InGaZnO₄ (amorphous, 6.9 surface OH per nm²), surface Ga atom (bonded to 4 O, and to N of the adsorbate; 1.0 Å below the adsorbate-free surface's top heavy atom) beside intact adsorbed SiH3(NMe2), coverage 0.86 per nm²; r2SCAN+rVV10 (remark: one small patch, and a learned potential made the glass; the surface is metastable, as it has a lower form; partly dissociated, with a bond stretched by over 18%); length of the shortest gallium–oxygen bond 1.84 Å; longest Ga-O bond distance 2.11 Å; length of the Ga-N bond to the adsorbed species 1.95 Å
gaseous AuMe(C2H4)⁻, doublet, anion of: (ethylene)(methyl)gold; ωB97X-D3(BJ); Hirshfeld charge q(Au) 0.00 e; Hirshfeld fragment charge of the CH3 ligand -0.44 e; Hirshfeld group charge of the ethene (C2H4) moiety -0.56 e; integrated spin density on the Au atom (Hirshfeld partitioning) 0.11; Hirshfeld spin on the Me ligand 0.04; Hirshfeld spin population on the ethylene ligand 0.85
a-TiO₂ with an OH site density of 4.1 sites/nm², MoOF4 adsorbed, 1.46 nm² cell; r2SCAN+rVV10 (remark: one patch of a glass that a learned potential made); nearest-neighbor distance from the molecule's Mo to surface O 2.01 Å; nearest-neighbor distance from the molecule's F to surface Ti 2.07 Å; Δd_max(Mo–F)/d0 upon adsorption 12 %; net Bader charge of the adsorbed molecule -0.19 e
amorphous indium gallium zinc oxide with an atomic ratio of In:Ga:Zn = 1:3:6, Zn atom (bonded to 3 O; to 4 O without the defect; 1.60 Å from the defect) at an O vacancy (charge 0; the missing O was bonded to 4 Zn; nearest metals Zn at 1.6 Å, Zn at 1.7 Å, Zn at 1.8 Å, Zn at 1.9 Å and Zn at 2.7 Å); r2SCAN (remark: not checked against measurements; a learned potential made the glass; with the core hole its sign may differ); initial-state zinc 1s core-electron binding energy minus its mean value in the film without defects 0.84 eV; change in the atom's initial-state Zn 1s binding energy on introducing the defect 1.04 eV